* Au1 Ba1 Sn1(11$\bar{2}$0) surface (No. 187), 4.9-Å-thick slab: WC (remark: doubtful: it includes the strain energy of another functional's geometry) surface energy 0.8 J/m2
* Fe1 Ni1, (110)-oriented film, approx. thickness: 9 Å, orientation: {100} (parent cubic basis): vdW-DF-cx density of states within about 0.2 eV of the Fermi level 0.841 states/eV per atom, spin polarisation near the Fermi level -60.26 %, largest spin moment on one atom 2.916 μB
* Ca1 Se2 Y1 (No. 123), S-for-Se substitution ($\mathrm{S_{Se}}$) (next to 4 Ca and 2 Y), 12.5% S-doped: HISS density of states within about 0.4 eV of the Fermi level 0.268 states/eV per atom
* La4Ni3Pb4 (R3), neutral Ni-on-Pb antisite (7-fold site), 33-atom cell, from the pure elements: DFT-LDA (remark: doubtful: it includes the strain energy of another functional's geometry) formation energy 0.1 eV
* Cu5 Pd6 Ta1, (010)-oriented film, approximately 12 Å in thickness, {110}-oriented in the parent tetragonal frame, gold in place of the outermost copper: HISS density of states within about 0.2 eV of the Fermi level 0.215 states/eV per atom
* Cd7ZnS6Se2 (P3m1): r2SCAN meta-GGA lattice constant a 4.161 Å, lattice constant c 27.20 Å
* Sc4RhInGa2 (R-3m), (11-20) surface, 4.7 Å film: r²SCAN+rVV10+SOC work function 3.5 eV
* Ga2 I6 Sn1 (No. 146): r²SCAN+D3(BJ) formation energy -0.8 eV/atom